r2SCAN+rVV10//rev-vdW-DF2 gives the reaction Ru(CH2CHCHCH)(PhEt)* → Ru(PhEt)* + CH2CHCHCH* on Ru(10-11) (PhEt: ethylbenzene) (remark: this method puts whole depositions too far uphill) an energy of reaction with all species adsorbed separately of -0.40 eV.